{"compound": "H/Si(110) (1 ML, one H on each top Si)", "system": "surface Si atom (bonded to 3 Si, and to C of the adsorbate; level with the adsorbate-free surface's top heavy atom) beside reacted CF2 (turned into CHF2 (with H from the slab, on Si)), 0.80 nm⁻² coverage", "method": "HSE06 ΔSCF on r2SCAN+rVV10 geometries", "remark": "other products may be lower", "core-level Si 2p3/2 binding energy (from the vacuum level of the adsorbate-free surface, calibrated to one measured line) [eV]": 104.26, "core-level Si 2p3/2 binding-energy shift (relative to the substrate's own line) [eV]": 0.30}